Calculated properties

formula  space group  system  theory  remark  result  observed
ScGe2SbTe5  P3m1  +0.5% biaxial strain in the (0001) plane  r2SCAN  -  calculated direct band gap 0.358 eV  -
LaYAl<sub>2</sub>O<sub>6</sub>  R32, rhombohedral  -  LDA  -  calculated direct band gap 4.536 eV  -
SiGe  Cm, monoclinic  -  SevenNet-0 (machine-learned potential)  -  volume 21.9 Å^3/atom  -
CaMnF<sub>4</sub>  I4/mcm, tetragonal  -2.4% equibiaxial strain in (001)  PBE  -  calculated band gap E<sub>g</sub> 2.51 eV  -
Fe2Co2N  P4/mmm  -1.2% biaxial strain in the (001) plane  LAK  -  net magnetic moment μ 1.81 Bohr magnetons per atom  -
InGaO3  R-3  -  PBEsol  -  lattice constant a 5.242 Å; unit-cell parameter c 14.12 Å; crystallographic density D<sub>x</sub> 6.897 g/cm3; mean distance to the closest neighbouring atom 1.988 Å; shortest center-to-vertex distance in the Ga coordination polyhedron 1.958 Å; maximum first-shell Ga–neighbour separation r<sub>max</sub> 2.071 Å  -
FeCo<sub>2</sub>Ga  Cmmm, orthorhombic  +3% equibiaxial strain in (001)  PBEsol  -  net magnetic moment μ 1.25 Bohr magnetons per atom  unstrained FeCo2Ga (Fm-3m): saturation moment per atom 1.3 μB (low temperature compared to Tc, SQUID magnetometry)
B1 sodium iodide  -  -1% equibiaxial strain in (111)  PBE0  -  calculated band gap E<sub>g</sub> 5.45 eV  unstrained NaI (Fm-3m): band gap 5.8 eV
MgZnO2  C2/m  at 7.5 GPa  r2SCAN  -  maximum first-shell Zn–neighbour separation r<sub>max</sub> 2.109 Å; volume change -3.795 %  -
Pb<sub>2</sub>OS  R-3m, rhombohedral  lattice parameters set to Ba<sub>2</sub>OS values  PBEsol  -  calculated direct band gap 0.294 eV  -
FePt<sub>2</sub>Pd  Pmmm, orthorhombic  -  PBEsol  -  lowest zone-centre optic mode frequency (negative when imaginary) 81.68 cm-1  -
TaNbAsP  Cm, monoclinic  uniaxial [010] strain of +2.4%, laterally clamped  PBE  -  strain energy 8.155 meV/atom; uniaxial stress σ (positive in tension) 6.735 GPa  -
TiMo2N3  P63/mmc  -  r2SCAN  -  volume 9.8 Å^3/atom  -
cubic perovskite SRO  -  -  LDA  -  calculated band gap E<sub>g</sub> 0.00 eV  SrRuO3 (Pnma): band gap 0 eV (a metal, no gap)
lime (calcium oxide)  -  -  LDA  -  calculated band gap E<sub>g</sub> 3.48 eV  band gap 7.0 eV
BaCaZr<sub>2</sub>O<sub>6</sub>  Amm2, orthorhombic  -  SevenNet-0 (machine-learned potential)  -  formation energy from the elements -3.20 eV per atom  -
1T-titanium diselenide  P-3m1, trigonal  -  vdW-DF-C09  -  electronic density of states near the Fermi level (within about 0.2 eV) 0.284 states/eV per atom; ⟨v<sub>F</sub>⟩ 4.021 10⁵ m/s  -
SnSi2Ge3  I-4m2  +1.5% biaxial strain in the (001) plane  PBE  doubtful  strain energy 3.799 meV/atom  -
SrSc2B2O7  R32  -  r2SCAN  -  volume 16.6 Å^3/atom  -
CdZnSeTe  Pmm2, orthorhombic  -2.4% equibiaxial strain in (100)  PBEsol  without LO-TO splitting  highest-frequency Γ mode without LO–TO splitting 199 cm-1  -
WSeTe  -  sheet  PBE  doubtful  electron affinity χ 3.93 eV  -
MnHfO<sub>3</sub>  R3c, rhombohedral  -  PBE  doubtful  electron effective mass m* 1.10 m₀  -
Mg3ZnO4  Pm-3m  -  HSE06@PBE  -  calculated band gap E<sub>g</sub> 4.00 eV  -
lithium bismuthide (Li<sub>3</sub>Bi)  P6<sub>3</sub>/mmc, hexagonal  -  PBE  doubtful  mean high-frequency relative permittivity 10.41; orientationally averaged refractive index in the long-wavelength limit 3.226  -